First-principles data

HSE06+D3 run on C12H10Cl2ZnN2O4 (P-1) finished: maximum distance from O to its first-shell neighbors = 1.235 Å